DFT (r2SCAN) predicts that monoclinic Be2B2PN5 [C2] has a ρ_calc of 3.36 g/cc, an energy relative to the most stable decomposition products of 115 meV/atom and an atomisation energy per atom of 5.85 eV atom⁻¹.